Computed values

Q: What does r2SCAN+rVV10 give for BeCaSi2S6 [I4/mcm, no. 140]?
A: The shear modulus μ is 25 GPa and the E is 63 GPa.

Task: estimate the r²SCAN result for Pt3Y4Ca [I4/mcm, no. 140].
Answer: shear modulus μ 18 GPa and E 50 GPa

Q: What does r²SCAN give for AgMg2InTe4 [P-42m]?
A: The shear modulus μ is 13.7 GPa and the E is 36.9 GPa.

Task: estimate the r2SCAN+rVV10 result for Li5Ga11Sb6SiSe9S3 [P1].
Answer: shear modulus μ 24 GPa and E 61 GPa

Task: estimate the r2SCAN+rVV10 result for BiLiNa2O4 [P42/mnm, no. 136].
Answer: shear modulus μ 54 GPa and E 132 GPa

Q: What does r²SCAN give for IrOs3 [P63/mmc, no. 194]?
A: The shear modulus μ is 253 GPa and the E is 631 GPa.

Task: estimate the r²SCAN result for Ru2PdPt [P2/m].
Answer: shear modulus μ 119 GPa and E 311 GPa

Q: What does r²SCAN give for InIrTh [P-62m, no. 189]?
A: The shear modulus μ is 43 GPa and the E is 117 GPa.